First-principles data

crystal & system & theory & remark & result \\
\hline
amorphous ternary oxide containing indium and gallium in a mole ratio of 2 to 1 & O atom (bonded to 4 In; 3.78 Å from the defect) at interstitial H (charge -1; as a hydroxyl; nearest metals In at 2.5 Å, Ga at 2.7 Å, In at 2.8 Å, In at 2.8 Å and Ga at 2.9 Å) & LAK on r²SCAN geometries & such values missed their lab check; a learned potential made the glass; it may ionize in a larger cell; metals trap two of the electrons, and in HSE06 such forms are almost never as stable as charge +1; includes a lasting rearrangement of the glass & C_Q(¹⁷O) -2.29 MHz \\
amorphous ternary oxide containing gallium and zinc in a mole ratio of 1 to 1 & O atom (of a hydroxyl; neighbours Zn at 1.96 Å (which has 3 O), Zn at 2.13 Å (4 O), Zn at 2.25 Å (4 O); H at 0.984 Å; 0.98 Å from the defect) at an O vacancy holding two H (charge +2; as one H on metal and a hydroxyl; the missing O was bonded to 1 Ga and 2 Zn; nearest metals Ga at 1.7 Å, Zn at 2.1 Å, Zn at 2.1 Å, Zn at 2.9 Å and Zn at 3.8 Å) & HSE06 on r²SCAN geometries & such values missed their lab check; a learned potential made the glass & C_Q(¹⁷O) -4.83 MHz; asymmetry η$_{Q}$ of the quadrupole coupling tensor 0.50 \\
amorphous In-Ga-Zn oxide (In:Ga:Zn = 1:1:2) & O atom (bonded to 1 In, 1 Ga and 1 Zn; 3.45 Å from the defect) at interstitial H (charge -1; as a hydroxyl; nearest metals Ga at 2.3 Å, Zn at 2.5 Å, Ga at 2.5 Å, Ga at 2.8 Å and Zn at 3.0 Å) & HSE06 on r²SCAN geometries & such values missed their lab check; a learned potential made the glass; metals trap two of the electrons, and in HSE06 such forms are almost never as stable as charge +1; includes a lasting rearrangement of the glass & C_Q(¹⁷O) 5.50 MHz \\
amorphous Ga-Zn oxide (Ga:Zn = 1:2) & O atom (bonded to 1 Ga and 2 Zn; 3.05 Å from the defect) at an O vacancy holding one H (charge -1; as H on metal; the missing O was bonded to 1 Ga and 2 Zn; nearest metals Zn at 1.4 Å, Ga at 1.6 Å, Zn at 2.3 Å, Zn at 3.2 Å and Zn at 3.3 Å) & LAK on r²SCAN geometries & such values missed their lab check; a learned potential made the glass; metals trap two of the electrons, and in HSE06 such forms are almost never as stable as charge +1 & C_Q(¹⁷O) 4.41 MHz \\
amorphous indium gallium zinc oxide with an atomic ratio of In:Ga:Zn = 3:1:1 & O atom (bonded to 3 In and 1 Zn; 2.62 Å from the defect) at interstitial H (charge -1; as H on metal; nearest metals Zn at 1.9 Å, In at 1.9 Å, In at 2.1 Å, In at 3.1 Å and In at 3.2 Å) & HSE06 on r²SCAN geometries & such values missed their lab check; a learned potential made the glass; usually not the lowest form at this charge; includes a lasting rearrangement of the glass & C_Q(¹⁷O) 3.17 MHz \\
amorphous In-Ga-Zn oxide (In:Ga:Zn = 2:3:1) & O atom (bonded to 3 In and 1 Ga at 1.96 to 2.37 Å), defect-free, quenched sample 3 & LAK on r²SCAN geometries & such values missed their lab check; a learned potential made the glass & C_Q(¹⁷O) 2.42 MHz \\
amorphous ternary oxide containing indium and gallium in a mole ratio of 1 to 1 & O atom (bonded to 1 In and 2 Ga; 3.43 Å from the defect) at interstitial H (charge -1; as H on metal; nearest metals In at 1.7 Å, Ga at 2.7 Å, In at 2.8 Å, Ga at 2.8 Å and Ga at 3.4 Å) & LAK on r²SCAN geometries & such values missed their lab check; a learned potential made the glass; usually not the lowest form at this charge & C_Q(¹⁷O) 6.02 MHz \\
amorphous ternary oxide containing gallium and zinc in a mole ratio of 2 to 1 & O atom (bonded to 1 Ga and 2 Zn; 2.35 Å from the defect) at an O vacancy holding two H (charge 0; as two H on metals; the missing O was bonded to 2 Ga and 2 Zn; nearest metals Zn at 1.7 Å, Ga at 2.0 Å, Ga at 2.2 Å, Zn at 2.4 Å and Zn at 3.5 Å) & LAK on r²SCAN geometries & such values missed their lab check; a learned potential made the glass & C_Q(¹⁷O) 5.58 MHz \\